Sc2Te (P63mc) was studied in SevenNet-l3i5 (machine-learned potential), where its formation energy equals -0.61 eV per atom. Within HSE06, tetragonal KTlCl₄ (I4₁/a, #88) ((100) plane strained biaxially by +3%) is found to have a calculated smallest direct gap of 3.823 eV, an energy relative to the unstrained cell of 2.102 meV/atom and a mean in-plane stress, positive in tension of 0.386 GPa. Within HISS, cubic NbIrCu₄ (F-43m, #216) is found to have a volume of 12.6 Å³ per atom. tetragonal BaYSe₂Cl (P4/mmm, #123) was studied in PET-MAD-S 1.6+D3(BJ) (machine-learned potential), where its lowest optical phonon at the zone centre (negative if imaginary) equals -48.84 cm⁻¹. Ba2TiOS3 (Immm) (on the lattice of Ba2HfOS3) was studied in HSE06, where its calculated band gap equals 1.79 eV. Within HISS, cubic ZrCo₅ (F-43m, #216) is found to have a density of states within about 0.2 eV of the Fermi level of 0.466 states/eV per atom, a spin polarisation near the Fermi level of -1.87 % and a largest spin moment on one atom of 1.981 μB. SnPbSi6C4Ge4 (Amm2) was studied in optB86b-vdW, where its density of states within about 0.4 eV of the Fermi level equals 0.247 states/eV per atom. tetragonal Sr₂Rh₄NiP₃ (P-4m2, #115) ((100) plane strained biaxially by +2%) was studied in r²SCAN, where its density of states within about 0.2 eV of the Fermi level equals 0.562 states/eV per atom, its spin polarisation near the Fermi level equals -1.92 % and its largest spin moment on one atom equals 0.636 μB. cubic Cu₇Cd (Fm-3m, #225) (at a pressure of 20 GPa) was studied in OFR2, where its density of states within about 0.2 eV of the Fermi level equals 0.291 states/eV per atom. Within HSE06, tetragonal SrLi₄Ge₃ (P4/mmm, #123) is found to have a volume of 21.0 Å³ per atom. Zr2Te (Cmcm) (-1.5% biaxial strain in the (010) plane) was studied in rMS-RPBEl, where its calculated band gap equals 0.00 eV. Within HSE06, cubic Ta₆PdPt (Pm-3, #200) (uniaxial strain ε = +1.6% along [111]) is found to have a calculated band gap of 0.00 eV.